Simulation summary

Task: estimate the r2SCAN+rVV10 result for half-Heusler HfPtSn.
Answer: ρ 12.93 g cm⁻³ and cohesion energy 6.51 eV/atom

Q: What does RPBE give for ThPd5Cd2(010) surface (space group Pbam)?
A: The surface energy γ is 0.86 J m-2.

Task: estimate the DFT (r2SCAN) result for Fe3Co4Zn (space group P4/mmm).
Answer: volume per atom 11.3 Å³/atom

Q: What does hybrid DFT (HSE06) give for Nb6I13F (space group Aea2)?
A: The calculated minimum vertical gap between the valence and conduction bands is 0.99 eV and the calculated SOC-corrected band gap is 0.99 eV.

Task: estimate the DFT (r2SCAN) result for Ba2NiGe2 (space group P-1).
Answer: bulk modulus K 33 GPa

Task: estimate the DFT (r2SCAN) result for Y3ZnPO3F2 (space group P4/nmm).
Answer: ρ 5.13 g cm⁻³, ΔE vs. competing phases 26 meV atom⁻¹ and cohesion energy 6.09 eV/atom

Task: estimate the DFT (r2SCAN) result for LuAuO2 (space group P63/mmc).
Answer: volume per atom 15.6 Å³/atom

Q: What does DFT (r2SCAN) give for SrIn2Pb4 (space group P-1)?
A: The volume per atom is 30.6 Å³/atom.